Simulation summary

Calculations on ordered ZnS0.6Te0.4 [R3m] with r2SCAN yield a hole mass (harmonic mean over directions) of 0.308 m_e. With TM, we obtain for Hg3S2Se [C2/c] (remark: doubtful) a hole mass (harmonic mean over directions) of 0.831 m_e. With PBEsol, we obtain for Cs2NaRhCl6 [Fm-3m] a hole mass (harmonic mean over directions) of 3.155 m_e, a shear modulus (Hill average) of 12.94 GPa, a Young's modulus (Hill average) of 32.82 GPa, an elastic constant C11 of 43.75 GPa and an elastic constant C12 of 13.46 GPa. With vdW-DF2, we obtain for KHBr2 [R-3m] (remark: doubtful: it relaxed to a cell whose proportions differ from the given one's by over 8%) a hole mass (harmonic mean over directions) of 2.136 m_e, an elastic constant C11 of 11.34 GPa, an elastic constant C12 of 11.47 GPa, an elastic constant C13 of 13.95 GPa and an elastic constant C33 of 31.17 GPa. With BLYP, we obtain for KTl2AlF6 [Fm-3m] a hole mass (harmonic mean over directions) of 1.293 m_e. Calculations on ordered Mg0.5Zn0.5Se [Pna2_1] with LDA yield a hole mass (harmonic mean over directions) of 0.376 m_e. Calculations on Mg3ZnHg2O6 [Pm] with r2SCAN (remark: doubtful) yield a hole mass (harmonic mean over directions) of 1.978 m_e. With r2SCAN, we obtain for SrAl2SnO6 [R3] (remark: doubtful) a hole mass (harmonic mean over directions) of 3.931 m_e. Calculations on RbLiMgO2 [C2/m] with r2SCAN (remark: doubtful) yield a hole mass (harmonic mean over directions) of 3.336 m_e. Calculations on Cs2SCl4Br2 [I4/mmm] with HLE16 yield a hole mass (harmonic mean over directions) of 2.820 m_e. With r2SCAN, we obtain for RbKZn2P2 [P-3m1] a hole mass (harmonic mean over directions) of 0.222 m_e. Calculations on Mg2Sn2Se3Te [Cm] with MS0 yield a hole mass (harmonic mean over directions) of 0.223 m_e. With r2SCAN, we obtain for Pb2Mg2S3Se [Pmm2] a hole mass (harmonic mean over directions) of 0.547 m_e. With r2SCAN, we obtain for Pb2ZnSe3 [Cc] a hole mass (harmonic mean over directions) of 0.544 m_e. Calculations on Cs2SrCdBi2 [P-4m2] with PBEsol (remark: doubtful: the gap is so narrow that the bands may be inverted) yield a hole mass (harmonic mean over directions) of 0.546 m_e. Calculations on ScSbO4 [I4_1/a] with AM05 (remark: doubtful) yield a hole mass (harmonic mean over directions) of 2.877 m_e. Calculations on AuTaF6 [P4_2/mcm] with r2SCAN (remark: doubtful) yield a hole mass (harmonic mean over directions) of 2.427 m_e. With WC, we obtain for RbIrSe2 [R-3m] a hole mass (harmonic mean over directions) of 0.759 m_e. Calculations on AgMg2GaO4 [I-42m] with PBEsol yield a hole mass (harmonic mean over directions) of 2.247 m_e, a shear modulus (Hill average) of 34.52 GPa, a Young's modulus (Hill average) of 94.45 GPa, an elastic constant C11 of 156.2 GPa and an elastic constant C12 of 110.9 GPa. With AK13, we obtain for SrZn2O3 [Immm] a hole mass (harmonic mean over directions) of 1.157 m_e. With MS2, we obtain for Sr2InSbO6 [C2/m] (remark: doubtful) a hole mass (harmonic mean over directions) of 1.786 m_e. Calculations on YSc6GaN8 [Cmmm] with r2SCAN yield a hole mass (harmonic mean over directions) of 0.379 m_e. Calculations on Pb2Zn2SeSTe2 [Pm] with N12 yield a hole mass (harmonic mean over directions) of 0.631 m_e. Calculations on SrCd2O3 [Immm] with r2SCAN yield a hole mass (harmonic mean over directions) of 1.107 m_e.